Calculated properties

crystal; system; method; remark; result
bare (001)-oriented monoclinic HfO₂ surface; ordered monolayer of the carboxylic acid C11H5F17O2 (R-COOH → RCOO* + H*, R = 1H,1H,2H,2H-perfluorodecyl, H* on a surface anion), 2.53 × 10¹⁴ molecules/cm², 2 per cell; rev-vdW-DF2; "not checked against measurements; includes a rearrangement of the surface"; "SAM formation energy per molecule vs the unfunctionalized surface and gas-phase precursor (negative if exothermic) -3.31 eV; grafting energy per unit area from the vapour onto the ungrafted surface (negative = favourable) -8.4 eV/nm²"
clean Cu(100); ordered monolayer of the phosphonic acid C18H39O3P (R-PO(OH)2 → RPO3H* + ½ H2, R = octadecyl), 5.26 × 10¹⁴ molecules/cm², 2 per cell; optB88-vdW on rev-vdW-DF2 geometries; "not checked against measurements; a proton has passed between the heads, so the equation gives their average form"; SAM formation energy per molecule vs the unfunctionalized surface and gas-phase precursor (negative if exothermic) -3.96 eV
clean Mo(110); ordered monolayer of the carboxylic acid C11H5F17O2 (R-COOH → RCOO* + ½ H2, R = 1H,1H,2H,2H-perfluorodecyl), 2.86 × 10¹⁴ molecules/cm², 1 per cell; optB88-vdW on rev-vdW-DF2 geometries; "not checked against measurements; a carboxylate has bent over, and binds through its carbon too"; SAM formation energy per molecule vs the unfunctionalized surface and gas-phase precursor (negative if exothermic) -3.40 eV
clean α-Al₂O₃(0001) surface; ordered monolayer of the phosphonic acid C8H19O3P (R-PO(OH)2 → RPO3H* + H*, R = octyl, H* on a surface anion), 5.11 × 10¹⁴ molecules/cm², 1 per cell; optB88-vdW on rev-vdW-DF2 geometries; "not checked against measurements; protons moved, so the layer isn't quite the equation's product; includes a rearrangement of the surface"; SAM formation energy per molecule vs the unfunctionalized surface and gas-phase precursor (negative if exothermic) -4.42 eV
bare anatase TiO2(101); ordered monolayer of the thiol C4H10S (R-SH → RS* + H*, R = butyl, H* on a surface anion), 5.17 molecules per nm², 2 per cell; rev-vdW-DF2; "not checked against measurements; protons moved, so the layer isn't quite the equation's product"; "SAM formation energy per molecule vs the unfunctionalized surface and gas-phase precursor (negative if exothermic) -1.01 eV; grafting energy per unit area from the vapour onto the ungrafted surface (negative = favourable) -5.2 eV/nm²"
clean W(110); ordered monolayer of the thiol C11H22S (R-SH → RS* + ½ H2, R = undec-10-enyl), 4.04 × 10¹⁴ molecules/cm², 2 per cell; r²SCAN+rVV10 on rev-vdW-DF2 geometries; not checked against measurements; "SAM formation energy per molecule vs the unfunctionalized surface and gas-phase precursor (negative if exothermic) -3.39 eV; substrate workfunction (WF) before SAM deposition 5.02 eV"
clean Ru(0001); ordered monolayer of the carboxylic acid C12H24O3 (R-COOH → RCOO* + ½ H2, R = 11-hydroxyundecyl), 5.29 × 10¹⁴ molecules/cm², 1 per cell; r²SCAN+rVV10 on rev-vdW-DF2 geometries; not checked against measurements; "SAM formation energy per molecule vs the unfunctionalized surface and gas-phase precursor (negative if exothermic) -2.32 eV; substrate workfunction (WF) before SAM deposition 5.16 eV"
bare (001)-oriented monoclinic WO₃ surface; ordered monolayer of the carboxylic acid C19H38O2 (R-COOH → RCOO* + H*, R = octadecyl, H* on a surface anion), 3.69 × 10¹⁴ molecules/cm², 2 per cell; rev-vdW-DF2; "not checked against measurements; protons moved, so the layer isn't quite the equation's product"; "SAM formation energy per molecule vs the unfunctionalized surface and gas-phase precursor (negative if exothermic) -2.76 eV; grafting energy per unit area from the vapour onto the ungrafted surface (negative = favourable) -10.2 eV/nm²"